crystal	space group	system	method	remark	result
amorphous multicomponent oxide with In, Ga and Zn cations in a mole ratio of 2:1:2	-	metal with a share of the trapped electrons at an O vacancy holding one H (charge -1; with two electrons trapped on metals)	r²SCAN ΔSCF	not checked against measurements; a learned potential made the glass; without the cell's charged background, about 0.2 eV higher per unit of positive charge; most sites may ionize in a larger cell; some sites include a lasting rearrangement of the glass; most sites are probably less stable than at charge +1	Zn 2p XPS binding-energy shift from the element's average in the defect-free film (mean over 5 Zn-occupied sites) 0.03 eV; lowest Zn 2p chemical shift from the mean zinc binding energy in the defect-free film (5 sites where the atom is zinc) -0.39 eV; maximum ΔEB(Zn 2p) over 5 Zn-occupied sites, referenced to the mean for Zn in the defect-free film 0.47 eV
zinc-blende GaAs	F-43m	Tc on Ga's site, in its lowest form at each charge	HSE06	-	one third of the trace of the isotropic elastic dipole tensor, Tr(P)/3, in the 0 charge state (positive if the defect expands the lattice) -1.0 eV